First-principles data

Task: estimate the rev-vdW-DF2//r²SCAN+rVV10 result for the reaction Hf* + F* + Hacac(g) → Hf(acac)* + HF(g) at a top Hf atom (originally bonded to 5 F and 1 O) on am-HfO₂ with 6.7 F per nm² of surface (surface area of 1.19 nm² per cell) (remark: not checked against measurements; a state may be metastable; one patch of a glass that a learned potential made; the surface is metastable, as it has a lower form).
Answer: reaction energy of the ligand's uptake -0.33 eV